Simulation summary

formula & space group & theory & remark & result \\
\hline
orthorhombic Sr$_{3}$FeN$_{3}$ & Cmcm & r2SCAN & Some of its fitted couplings may be false, so none of these values can be relied on & Curie-Weiss temperature θ$_{CW}$ 29 K \\
orthorhombic La$_{3}$Ni$_{2}$O$_{7}$ & Cmcm & r²SCAN+U & - & La 5d orbital occupancy per atom 1.2; mean energy of the filled lanthanum 5d states measured from the Fermi level -3.57 eV; La 4f orbital occupancy per atom 0.2; mean energy of the filled lanthanum 4f states measured from the Fermi level -2.70 eV; Ni 3d orbital occupancy per atom 8.1; mean energy of the filled nickel 3d states measured from the Fermi level -3.79 eV \\
orthorhombic TiCoB & Pnma & r2SCAN & - & Bader volume averaged over Ti sites 8.8 Å³; Bader volume averaged over Co sites 11.7 Å³; Bader volume averaged over B sites 10.1 Å³ \\
tetragonal Ca$_{2}$InGa & P4/mmm & r2SCAN & - & interband imaginary permittivity ε″ at 3 eV 8.6; interband imaginary permittivity ε″ at 5 eV 4.8 \\